Calculated properties

| Compound | Symmetry | System | Theory | Remark | Result |
|---|---|---|---|---|---|
| Ge5SiSn6 | P3m1, #156 | substitutional gallium on the tin site (Ga_Sn) (site 4 of 6), sublattice concentration 1/24 | r2SCAN+D3(BJ) | doubtful: the average over energy may be far from the value at the Fermi level itself, and can even change the other way | density of states within about 0.4 eV of the Fermi level 0.119 states/eV per atom |
| Mg5Pd4Sn | P4/mmm, #123 | substitutional indium on the magnesium site (In_Mg) (site 3 of 3), sublattice concentration 1/20 | DFT (r2SCAN) | - | lattice constant a 3.138 Å; lattice constant c 17.72 Å; mean distance from the doped site to its 4 nearest neighbours 2.740 Å; change in volume per atom 0.890 % |